diamond cubic Si (space group Fd-3m), B on Si's site next to interstitial Ni, in its lowest form at each charge
functional: HSE
remark: it may have changed its form
charge transition level ε(0/-1) relative to the VBM at +2% biaxial strain in the (001) plane, most favorable defect orientation: 0.420 eV